DFT results

1. CdZn<sub>3</sub>Ba<sub>4</sub>O<sub>4</sub>Se<sub>4</sub> in Pm: PW91 (remark: doubtful: it includes the strain energy of another functional's geometry) formation energy referenced to the Pm phases of BaZnOSe and BaCdOSe 2.582 meV per atom
2. Cd<sub>3</sub>ZnBa<sub>4</sub>O<sub>4</sub>Se<sub>4</sub> in Pm: HSE03 (remark: doubtful: it includes the strain energy of another functional's geometry) formation energy referenced to the Pm phases of BaZnOSe and BaCdOSe 2.918 meV per atom